{"formula": "Mg2Ni4C", "sg": "I41/amd", "xc": "r2SCAN meta-GGA", "heat of formation [eV atom⁻¹]": -0.1}